Simulation summary

[r²SCAN+rVV10//rev-vdW-DF2] CHOH adsorbed on Mo(110) precovered with 1.1 PhMe per nm², 1.75 nm² cell (remark: the same calculation in rev-vdW-DF2 missed its lab check on clean surfaces; an adsorbed state may be short-lived; the clean surface's cell may differ in width): shift in adsorption energy vs. the clean surface (positive if weaker) = 0.11 eV